| compound | space group | case | functional | calculated largest spacing between adjacent energy levels near the Fermi level [eV] | calculated ε(lowest unoccupied) − ε(highest occupied) [eV] |
|---|---|---|---|---|---|
| Rb2LiInF6 | Fm-3m, #225 | K substituting for Rb, site fraction 1/8 | GW (G₀W₀@r2SCAN) | 9.664 | 9.664 |